Simulation summary

We ran B3LYP-D4/C-PCM with 12 explicit outer waters on aqueous [MnF4(H2O)2]²⁻ (octahedral, sextet) and found that its mean length of the Mn–F bonds is 2.132 angstrom, its mean bond length ⟨Mn–Ow⟩ is 2.280 angstrom, its total number of HBs donated to the outer solvating waters is 4 and its hydrogen-bond number NHB (donor: outer waters, acceptor: solute) is 9.